* Fe3Ge(111) surface (I4/mmm): r²SCAN work function φ 4.26 eV